First-principles data

[r2SCAN meta-GGA] interstitial fluorine in amorphous InGaZnO₄, charge -1, as a fluoride ion, with F bonded to Zn at 1.95 Å, Ga at 2.06 Å, Zn at 2.43 Å (remark: a learned potential made the glass): maximum harmonic wavenumber ν̃_max of the defect atoms, host held fixed = 405 cm^-1, atoms-in-molecules (AIM) charge on that fluorine atom = -0.80 e